{"formula": "B3 BeS", "xc": "r2SCAN meta-GGA", "average volume per atom [Å^3/atom]": 14}
{"formula": "Al-doped Si (4×10¹³ cm⁻³) under +0.3% strain", "xc": "effective-mass theory with HSE06 parameters and dopant level", "remark": "the next with an even envelope", "spacing to the next energy level [meV]": 21.8}
{"formula": "KInO2", "sg": "#166", "xc": "optB86b-vdW", "average volume per atom [Å^3/atom]": 15}
{"formula": "ScRhGe", "sg": "#62", "xc": "r2SCAN meta-GGA", "net spin moment [μ_B/atom]": 0.0}
{"formula": "monoclinic Li3InCl6", "xc": "r²SCAN+rVV10", "formation energy from the elements [eV per atom]": -1.8}
{"formula": "ThNiZnGe2", "sg": "#119", "xc": "r2SCAN meta-GGA", "density ρ [g/cm³]": 9.45, "E_coh [eV per atom]": 4.52, "density of states at the Fermi level [per eV per atom]": 0.267}
{"formula": "Ca4CdO5", "sg": "C2/m", "xc": "r2SCAN meta-GGA", "net spin moment [μ_B/atom]": 0.0}
{"formula": "LiIrB", "sg": "#70", "xc": "GGA-PBE", "formation energy from the elements [eV per atom]": -0.5}